First-principles data

Formula & Symmetry & Functional & Electron effective mass [electron masses] \\
\hline
KTlSc2S4 & P-6m2 & DFT-r2SCAN & 0.96 \\